Calculated properties

With GFN1-xTB (tight binding), we obtain for Ge₇C [Cm] a calculated energy gap of 0.0 eV.